HSE06 hybrid DFT run on NaCaFe2Si4O12 in P1 finished: size of the largest magnetic moment inside any iron atomic sphere = 4.05 Bohr magnetons, size of the largest magnetic moment inside any oxygen atomic sphere = 0.10 Bohr magnetons